BHOC(CH3)(CHC(CH3)(O))* on Rh(100) by rev-vdW-DF2 (remark: a bond is so stretched that an adsorbate may be little more than its pieces; some starts fell apart, so it may be short-lived) -> maximum C–C bond distance in the adsorbate 1.52 Å